PET-MAD-S 1.6 (machine-learned potential) run on monoclinic ZnCd2Te3(100) (space group C2), 13.5 Å thick layer finished: surface energy = 0.31 J/m²
GGA-PBEsol run on hexagonal AlZnHf4N2(11-20) (space group P-6m2), 6.4 Å thick layer finished: surface energy = 2.14 J/m²
r2SCAN+rVV10 run on monoclinic tantalum dioxide(001) (space group P21/c), 7.6 Å thick layer finished: surface energy = 1.60 J/m²
r2SCAN meta-GGA run on tetragonal Sn4CdSe5(110) (space group I4/mmm), 11.8 Å thick layer finished: surface energy = 0.10 J/m²
HSE06 hybrid DFT run on tetragonal In2Mg4N(110) (space group I41/amd), 4.6 Å thick layer (remark: doubtful: it includes the strain energy of another functional's geometry) finished: surface energy = 0.94 J/m²
r2SCAN meta-GGA run on NaCrF6 (space group Fm-3m), (001) surface, 8.1 Å film (remark: doubtful: the reference from which the result counts may be unsound) finished: surface energy = 0.00 J/m²
r2SCAN meta-GGA run on FePt2 (space group I4/mmm), (001) surface, 11.3 Å film finished: surface energy = 1.59 J/m²
PET-MAD-S 1.6 (machine-learned potential) run on tetragonal Zn2Rh2Y(100) (space group P4/mbm), 10.8 Å thick layer finished: surface energy = 1.84 J/m²